Simulation summary

Compound & Space group & System & measured & Functional & Result \\
\hline
Nb2Si & I4/mcm & - & - & DFT-r2SCAN & density 7.27 g cm⁻³; formation energy ΔE_cp relative to the most competing phases 25 meV atom⁻¹; cohesive energy 6.47 eV atom⁻¹; N(E_F) 0.60 per eV per atom \\
B20 PtAl & - & - & - & DFT-r2SCAN & volume per atom 14.5 A^3/atom \\
Pb3Ga4O6(PO4)2 & P321 & - & - & HSE06 with spin-orbit coupling & offset of the smallest direct gap above the band gap from the HSE06 hybrid functional with spin-orbit interaction 0.33 eV; valence-band-edge valley splitting calculated with HSE06 24 meV \\
NaNbN2 & Pnma, #62 & - & - & r2SCAN+rVV10 & density 4.46 g cm⁻³; cohesive energy 5.34 eV atom⁻¹ \\
Sc2SF2 & P-3m1, #164 & - & - & DFT-PBEsol & density 3.89 g cm⁻³; N(E_F) 0.43 per eV per atom \\
TiNbRu2 & Pm-3m, #221 & - & - & DFT-PBEsol & net magnetic moment μ 0.00 μ_B/atom \\
Li10Zn4O9 & P4_2/nmc, #137 & - & - & DFT-r2SCAN & volume per atom 9.4 A^3/atom \\
K2ZnO2 & Ibam & - & - & DFT-HSE06 & calculated minimum vertical gap between the valence and conduction bands 3.72 eV \\
TbNi2Si6 & Cmcm & element: Ni & - & DFT-r2SCAN & mean screening shift of the Ni 2p3/2 core level 0.11 eV \\
Li3BaCd2P3 & R3m & - & - & r2SCAN+rVV10 & net magnetic moment μ 0.00 μ_B/atom \\
Ca2SnGe2 & P4/mbm, #127 & - & - & DFT-r2SCAN & volume per atom 24.5 A^3/atom \\
wulfenite (PbMoO4) & I41/a & - & - & r2SCAN+rVV10 & lowest Γ-point optical vibrational wavenumber 66 cm⁻¹; highest zone-centre phonon wavenumber with the longitudinal-optical (LO) correction 895 cm⁻¹; mean polar phonon frequency 93 cm⁻¹ \\
As2S3 & C2, #5 & - & As2S3 (phase not stated): smallest direct gap 2.9 eV (single crystal, optical absorption and reflectivity) & DFT-HSE06 & calculated minimum vertical gap between the valence and conduction bands 2.27 eV \\
Ti3N & P6_322, #182 & - & - & DFT-r2SCAN & net magnetic moment μ 0.00 μ_B/atom \\
double perovskite Ba2ScSbO6 & - & - & - & a calculation of effective masses (r2SCAN on HSE06's structure, without spin-orbit coupling) & abs(E_v↑ − E_v↓) 0.00 eV \\
BaNbO2N & P4mm, #99 & - & - & r2SCAN+rVV10 & volume per atom 14.4 A^3/atom \\